First-principles data

crystal  case  functional  remark  result
bare TiO<sub>2</sub> anatase (101) surface  surface Ti atom (bonded to 5 O, and to Cl of the adsorbate; 0.8 Å below the adsorbate-free surface's top heavy atom; one of 3 alike) beside intact adsorbed TiCl4, coverage 0.86 per nm²  r2SCAN ΔSCF on r2SCAN+rVV10 geometries  its lab check passed, but had no case like this; less sure, as electrons probably drifted into a level that the hole pulls down; less sure for a transition metal in a compound  core-level Ti 2p3/2 binding-energy shift (relative to the substrate's own line) -0.03 eV; final-state (screening) part of the Ti 2p3/2 shift (relative to the substrate's own line) -0.05 eV
clean (001)-oriented C54 TiSi<sub>2</sub> surface  Ti atom (bonded to 4 Br, and to 2 Si and 2 Ti of the surface) of intact adsorbed TiBr4, coverage 0.64 per nm²  PBEsol ΔSCF on r2SCAN+rVV10 geometries  not checked against measurements; the thin slab distorts; the surface is metastable, as it has a lower form; partly dissociated, with a bond stretched by over 18%; less sure for a transition metal in a compound  core-level Ti 2p3/2 binding-energy shift (relative to Ti bonded to 4 Br in gaseous TiBr4, after adding the adsorbate-free surface's work function) -5.60 eV
AlN(10-10), with one NH2 on each top Al and one H on each top N  Ti atom (bonded to 4 Cl, and to 2 N of the surface) of intact adsorbed TiCl4, coverage 1.08 per nm²  HSE06 ΔSCF on r2SCAN+rVV10 geometries  not checked against measurements; less sure, as electrons probably drifted into a level that the hole pulls down; less sure for a transition metal in a compound  core-level Ti 2p3/2 binding-energy shift (relative to Ti bonded to 4 Cl in gaseous TiCl4) -3.31 eV